{"compound": "reaction NH* → H* + N* on Si-terminated TiSi(210) (axes b < c < a)", "method": "RPBE//rev-vdW-DF2", "remark": "not checked against measurements", "reaction energy E_rxn, non-interacting separate adsorbates [eV]": 0.41}
{"compound": "amorphous In-Ga-Zn oxide (In:Ga:Zn = 1:1:4)", "system": "O atom (bonded to 1 In and 3 Zn at 2.00 to 2.11 Å), defect-free, quenched sample 1", "method": "LAK on r²SCAN geometries", "remark": "such values missed their lab check; a learned potential made the glass", "¹⁷O quadrupole coupling C_Q (eQV_zz/h) [MHz]": 3.10}
{"compound": "α-cristobalite SiO₂(101) with a single-silanol density of 4.9 nm⁻²", "system": "band of the O-H stretch of weakly hydrogen-bonded OH bonded to Si (the higher in wavenumber of 2 such; one mode per cell) at the reacting site before the step Hf-O-H* + ZrCl4 → Hf-O-ZrCl3* + HCl (earlier: HfCl4 binds at O-H and loses Cl as HCl, then H2O replaces the grafted group's Cl with OH, releasing HCl (three times)), 1.6 nm² cell", "method": "PBEsol", "remark": "not checked against measurements; rough, from few k-points", "IIR per cell (in-plane, x + y) [km/mol]": 330}
{"compound": "clean Si(001)-2×1, with one Ga atom just under the site", "system": "reaction Si2H6(g) → Si2H5* + H* (dissociative adsorption) at the two atoms of one dimer (bare Si and bare Si), 2.36 nm² cell", "method": "transition-state theory on rev-vdW-DF2//r²SCAN+rVV10", "remark": "r2SCAN+rVV10 missed its lab check on barriers", "log₁₀ of the first-order rate constant for reaction from the adsorbed state, in s⁻¹, at 800 °C": 11.3, "log₁₀ of the first-order rate constant for reaction from the adsorbed state, in s⁻¹, at 1000 °C": 11.4}
{"compound": "organosilicate glass (SiCOH) with two methyl groups to three Si (modelled as Si27C18O45H54)", "system": "reaction Si-O + HBr → Si-Br + H-O of one molecule with one Si-O bond, at one 1.61 Å bond picked as typical, with the attacked Si bonded to 4 O, and the leaving O to 2 Si at an angle of 145° to the bond", "method": "r²SCAN+rVV10", "remark": "the glass is a bond-switching model", "ΔE_ZPE (free gas + empty glass → pre-reactive complex) [eV]": 0.04, "ZPE-corrected minus uncorrected reaction energy (both measured from the free gas and the empty glass) [eV]": 0.14}
{"compound": "clean amorphous InGaZnO₄", "system": "surface O atom (bonded to Ga, and to C of the adsorbate; 0.4 Å above the adsorbate-free surface's top heavy atom) beside intact adsorbed CO2, coverage 0.86 per nm²", "method": "r²SCAN+rVV10", "remark": "one small patch, and a learned potential made the glass; a bond of the surface opens", "O-Ga bond distance [Å]": 1.87, "bond length between surface O and adsorbate C [Å]": 1.30}
{"compound": "interstitial O in amorphous In-Zn oxide (In:Zn = 1:1)", "system": "at a site where it rests at charge 0 as a peroxide ion, with O bonded to Zn at 1.94 Å, In at 2.22 Å, Zn at 2.38 Å, and O bonded to Zn at 1.95 Å, In at 2.28 Å, Zn at 2.47 Å", "method": "HSE06", "remark": "a learned potential made the glass; not checked against measurements, and a related check on crystals missed; a single hole may be bound too weakly; one site in one model", "U_eff [eV]": -1.01}
{"compound": "SrTiO₃ (perovskite, 4 f.u. cell, 1 La in place of Sr, 1 Al in place of Ti)", "system": "lowest arrangement found, (001) film at +3% biaxial strain, space group P1, pseudocubic axes a ≤ b", "method": "PBEsol", "remark": "not checked against measurements; for one orientation of the dopants", "a-axis lattice constant [Å]": 3.976, "cell parameter along the b axis [Å]": 3.976, "c-axis lattice constant [Å]": 3.785, "V/f.u. [Å3]": 59.82, "mean bridging-anion bond angle between neighbouring octahedra [degrees]": 167.0, "maximum angular distortion of the unit cell from 90° [degrees]": 0.1}
{"compound": "bare Ru(0001) versus amorphous SiO2 with 4.1 OH per nm²", "system": "initial uptake of RuO4 after the inhibitor acetylacetone (enol) (100 Pa; a full layer wherever it stays), precursor at 10 Pa", "method": "transition-state theory on rev-vdW-DF2//r²SCAN+rVV10 (no better than guessing on published processes)", "remark": "this method missed its lab check on sticking probabilities; first steps on ideal surfaces, not a film's selectivity; one patch of a glass that a learned potential made; the limits are for a further step that takes 1 s or no time; the slab has a lower form; this approach missed its lab check on selectivity; uptake on Ru(0001) may be too high", "lower bound on log10(r_uptake on Ru(0001) / r_uptake on SiO₂) at 150 °C": 12.2, "lower bound on log10(r_uptake on Ru(0001) / r_uptake on SiO₂) at 250 °C": 10.7, "lower bound on log10(r_uptake on Ru(0001) / r_uptake on SiO₂) at 350 °C": 9.6, "upper limit of log10 of the uptake rate on Ru(0001) over that on SiO₂ at 150 °C": 24.7, "upper limit of log10 of the uptake rate on Ru(0001) over that on SiO₂ at 250 °C": 23.1, "upper limit of log10 of the uptake rate on Ru(0001) over that on SiO₂ at 350 °C": 21.9}
{"compound": "aqueous cleavage of the Si-O bond of SiF3-OSi(CH3)3 (a cluster model of a silylated oxide or low-k film) by H3PO4", "system": "3 further explicit waters, etchant at 1 mol/L, associative path", "method": "ωB97M-V/C-PCM//B3LYP-D4", "remark": "this method missed its lab check; the change with temperature is unreliable", "log10 of the per-bond transition state theory rate in s⁻¹ at 80 °C in 1 M etchant": 1.9, "log10 of the per-bond transition state theory rate in s⁻¹ at 160 °C in 1 M etchant": 1.8}
{"compound": "monoclinic HfO2", "space_group": "P21/c", "system": "Y on Hf's site, net spin 1 μB at charge 0 and 0 μB at charge -1", "method": "HISS", "remark": "the same atoms are lower as another defect; the host also self-traps holes; from an extrapolated curve; such barriers missed their lab check, and real ones can be far lower", "classical activation energy for hole capture at charge -1, from the CC diagram [eV]": 0.02, "Marcus hole-capture barrier, q = -1 [eV]": 0.03}
{"compound": "orthorhombic Sb2Se3", "space_group": "Pnma", "system": "Y on Sb's site, on the 4c site with 6 Se neighbours at a mean 2.95 Å", "method": "r²SCAN+rVV10 with HSE06 band edges", "zero-phonon line for electron capture in charge state +2 [eV]": 0.85, "Franck-Condon shift dFC for capture of an electron by a center of charge +2 [eV]": 0.98, "mean phonon energy of the q → q − 1 electron-capture transition with q = +2 [meV]": 9, "lower bound on the Huang–Rhys factor S for electron capture in charge state +2": 105.1, "classical activation energy for non-radiative electron capture by a centre of charge +2 [eV]": 0.00}
{"compound": "gaseous NHEt", "system": "name: ethylaminyl radical", "method": "binary-encounter-Bethe (BEB) theory on Hartree-Fock orbitals with an ωB97M-V threshold", "remark": "not checked against measurements; its ionization threshold is unsure", "σ_ion (total, electron impact, 100 eV) [Å²]": 7.33, "σ_ion (total, electron impact, 200 eV) [Å²]": 5.91, "σ_ion (total, electron impact, 500 eV) [Å²]": 3.50, "σ_ion (total, electron impact, 1000 eV) [Å²]": 2.13}
{"compound": "CHF₃* on Rh(111)", "method": "rev-vdW-DF2", "longest fluorine-carbon bond length in the adsorbate [Å]": 1.35, "C–H bond distance in the adsorbate [Å]": 1.10}
{"compound": "Au", "space_group": "Fm3̄m, cubic", "system": "(111) cleavage through a layer of substitutional In on Au sites, 3.39 In per nm² or 1 per 4 primitive cells of the plane, neutral cell, cut between atomic planes 2.38 Å apart", "method": "r²SCAN", "unrelaxed separation energy at an opening displacement of 0.25 Å [J m-2]": 0.131, "unrelaxed separation energy at an opening displacement of 0.45 Å [J m-2]": 0.329, "unrelaxed separation energy at an opening displacement of 0.65 Å [J m-2]": 0.532, "unrelaxed separation energy at an opening displacement of 0.9 Å [J m-2]": 0.759, "unrelaxed separation energy at an opening displacement of 1.4 Å [J m-2]": 1.093, "unrelaxed separation energy at an opening displacement of 2.2 Å [J m-2]": 1.363}
{"compound": "threefold-coordinated Si atom with one dangling bond and three O neighbours, near the interface between SiO₂ and Si₀.₇₅Ge₀.₂₅(110) strained to the Si lattice", "system": "4.3 Å into the amorphous SiO2 from interface 2, total charge +1, reaction: Si-H + H on an anion → bare Si + H2", "method": "r²SCAN", "remark": "one path at one site in one model; only H's modes are counted; the same calculation in HSE06 missed its lab check", "ZPE(TS) − ZPE(initial state), H isotope [eV]": -0.147, "zero-point correction to the forward migration or reaction barrier for ²H [eV]": -0.104, "zero-point contribution to the barrier of the back reaction with hydrogen [eV]": -0.027, "ZPE(transition state) − ZPE(final state) for deuterium [eV]": -0.019, "zero-point vibrational energy (ZPVE) correction to the energy of reaction, with H [eV]": -0.120, "ΔE_ZPE (reaction, D) [eV]": -0.085}
{"compound": "dissociation of adsorbed Ta(NH₃)F₃ to adsorbed TaF₃ and NH₃ on N-terminated ε-TaN(101̄1)", "method": "optB88-vdW//rev-vdW-DF2", "remark": "the same calculation in rev-vdW-DF2 missed its lab check", "energy barrier for the surface reaction from the adsorbed initial state [eV]": 0.36}
{"compound": "Ru (0001), bare", "system": "reaction HfCpCl3 → Hf(C5H5)Cl2* + Cl* (HfCpCl3 = trichloro(cyclopentadienyl)hafnium) at a full inhibitor layer of acetic acid (bound by AcOH → C2H3O2* + ½ H2; 7.6 per nm²), less one molecule per cell,, 1.57 nm² cell, gas at 10 Pa", "method": "transition-state theory on r²SCAN+rVV10", "remark": "not checked against measurements; from a constrained structure, not a true saddle; the final products' energy is unknown; the inhibitors move aside, over an unknown barrier; with estimated vibrations", "lg(r_net / s⁻¹) per site, competing pathways excluded, T = 150 °C": -30.0, "lg(r_net / s⁻¹) per site, competing pathways excluded, T = 250 °C": -24.7, "lg(r_net / s⁻¹) per site, competing pathways excluded, T = 350 °C": -21.0}
{"compound": "gaseous Fe(dmbd)(CO)2", "system": "name: dicarbonyl(2,3-dimethylbutadiene)iron", "method": "ωB97M-V//ωB97X-D3(BJ)", "remark": "not checked against measurements; a ground state's spin is unsure", "IP_vert [eV]": 7.20, "adiabatic IE [eV]": 6.45, "EA_ad [eV]": 1.43}
{"compound": "Ba–Hf pair (neutral atoms, isolated)", "system": "lowest electronic state found, spin-unrestricted", "method": "scalar-relativistic ωB97M-V", "remark": "unlike r2SCAN's", "net number of unpaired spins at a separation of 0.6 Å": 2, "net number of unpaired spins at a separation of 0.7 Å": 2, "net number of unpaired spins at a separation of 2 Å": 0.00, "net number of unpaired spins at a separation of 2.2 Å": 0.00, "net number of unpaired spins at a separation of 2.4 Å": 0.00, "net number of unpaired spins at a separation of 2.6 Å": 0.00}
{"compound": "Ge(100)-(2×1), with one H on each dimer atom", "system": "reaction Ge-H* + Hf(NMe2)4 → Ge-Hf(NMe2)3* + HNMe2 (ligand exchange on a hydrogen-ended surface), 1.28 nm² cell", "method": "transition-state theory on r²SCAN+rVV10", "remark": "not checked against measurements", "log₁₀ of the first-order rate constant for reaction from the adsorbed state, in s⁻¹, at 100 °C": 9.3, "log₁₀ of the first-order rate constant for reaction from the adsorbed state, in s⁻¹, at 200 °C": 10.0, "log₁₀ of the first-order rate constant for reaction from the adsorbed state, in s⁻¹, at 300 °C": 10.5, "log₁₀ of the first-order rate constant for reaction from the adsorbed state, in s⁻¹, at 400 °C": 10.8}
{"compound": "4H-SiC", "space_group": "P63mc", "system": "Mn on Si's site, 4H polytype, charge -2, spin 5/2, on the hexagonal site of Si, about C3v symmetry, nucleus: C with 3 Si at 1.81 to 1.82 Å and 1 Mn at 2.07 Å, 2.07 Å from the atom with the most spin, mean of 3 alike", "method": "r²SCAN on HSE06 geometries", "remark": "in a test radical the isotropic part was over 25% off the all-electron value", "A_iso(¹³C) [MHz]": -4.22, "anisotropic ¹³C HFC A_aniso (A∥ = A_iso + 2A_aniso) [MHz]": 1.29}
{"compound": "GaAs", "system": "Mn atom occupying a Ga lattice site (Mn(Ga)), charge -1, 5 unpaired electrons", "method": "r²SCAN", "Mn–As distance to the 4 nearest As neighbors [Å]": 2.49, "stretching force constant between manganese and each of its 4 nearest arsenic atoms [eV/Å²]": 5.6}
{"compound": "gas-phase reaction Hf(NMe2)3(OEt) → Hf(NMe2)3 + OEt", "method": "a collision-limit estimate on r²SCAN-D4//PBE0-D3(BJ)", "remark": "not checked against measurements", "upper-limit estimate of log10(k∞ / s⁻¹) at T = 200 °C": -33.8, "upper-limit estimate of log10(k∞ / s⁻¹) at T = 300 °C": -24.5, "upper-limit estimate of log10(k∞ / s⁻¹) at T = 400 °C": -18.0}
{"compound": "Mo (110), bare", "system": "reaction MoO2Cl2 → MoO2Cl* + Cl* at a full inhibitor layer of phenol (bound by phenol → C6H5O* + ½ H2; 2.6 per nm²), 1.54 nm² cell, gas at 10 Pa", "method": "transition-state theory on r²SCAN+rVV10", "remark": "not checked against measurements; from a constrained structure, not a true saddle; with estimated vibrations", "lg(A/s⁻¹) for the forward reaction of the adsorbed reactant, T = 400 °C": 13.2, "log10 of the surface reaction rate constant relative to the adsorbed state, k in s⁻¹, T = 400 °C": 4.2}
{"compound": "the aqueous reaction H15FSi10 (SMILES F[Si]12[SiH2][SiH]3[SiH2][SiH]([SiH2][SiH]([SiH2]3)[SiH2]1)[SiH2]2) + H2O → H17FOSi10 (SMILES O[Si]1(F)[SiH2][SiH]2[SiH2][SiH]([SiH3])[SiH2][SiH]([SiH2]2)[SiH2]1)", "system": "undissociated molecules at 1 mol/L in pure water, no explicit solvent", "method": "LC-ωPBE-D3(BJ)/SMD//B3LYP-D4", "remark": "checked against only a few measurements", "Gibbs free energy of reaction at 25 °C [kJ mol⁻¹]": -45.9}
{"compound": "AlCl3 adsorbed on Si(100)-(2×1), with one NH2 and one H on each dimer, and every NH2 on the same side of the row", "system": "coverage 0.85 per nm², intact", "method": "r²SCAN+rVV10", "substrate deformation energy E_def,sub [eV]": 0.34, "adsorbate strain energy (distortion/interaction analysis) [eV]": 0.51, "E_int between the deformed adsorbate and surface [eV]": -2.96, "change in nonlocal dispersion energy on adsorption [eV]": -0.29, "ΔZPVE upon adsorption [eV]": 0.03, "ω_max of the adsorbate (harmonic) [cm-1]": 552}
{"compound": "wurtzite AlN with In on 4.17% of the cation sites and La on 4.17% of the cation sites", "system": "stress-free, one quasi-random Al44In2La2N48 cell", "method": "r²SCAN+rVV10", "effective coordination number of N": 3.8, "d_mean(N), bond length [Å]": 1.906}
{"compound": "Ne–Hf pair (neutral atoms, isolated)", "system": "lowest electronic state found, relative to the separate atoms", "method": "scalar-relativistic LDA", "remark": "not checked against measurements", "potential energy of interaction with the atoms 0.25 Å apart [eV]": 6881.0, "potential energy of interaction with the atoms 0.3 Å apart [eV]": 4432.6, "potential energy of interaction with the atoms 0.35 Å apart [eV]": 2934.6, "potential energy of interaction with the atoms 0.4 Å apart [eV]": 2016.3, "potential energy of interaction with the atoms 0.45 Å apart [eV]": 1431.9, "potential energy of interaction with the atoms 0.5 Å apart [eV]": 1039.9}
{"compound": "gas-phase reaction cyclo[C(CH3)CH2CH2CHCHCH] → cyclo[C(CH3)CHCH2CHCHCH] + H", "method": "a collision-limit estimate on CCSD(T)//PBE0-D3(BJ) with Lindemann falloff", "remark": "not checked against measurements", "log10(k_max / s⁻¹) at 300 °C in 100 Pa N₂, with k_max an upper bound on the rate constant": -12.7}
{"compound": "TiN(111), with a full layer of O in the places of the next N, and H on one O in three", "system": "O atom (in ClMoO2; bonded to Mo; accepting an H bond from O; one of 2 alike) of the adsorbed product of the step O-H* + MoO2Cl2 → O-MoO2Cl* + HCl, coverage 1.08 per nm²", "method": "PBEsol ΔSCF on r²SCAN+rVV10 geometries", "remark": "its lab check passed, but had no case like this; an idealized termination; the product may have lower forms", "Fermi-referenced O 1s XPS binding energy calibrated to a single measured peak [eV]": 530.56}
{"compound": "clean CoSi₂(111) surface with Si–Co–Si trilayer termination", "system": "surface Si atom (bonded to 3 Co and Si, and to Si of the adsorbate; level with the adsorbate-free surface's top heavy atom) beside intact adsorbed SiF2, coverage 0.91 per nm²", "method": "r²SCAN on r²SCAN+rVV10 geometries", "Q_Bader of Si (ground state) [e]": 0.43, "Bader charge on Si in the core-hole state, including the charge of the hole [e]": -0.59}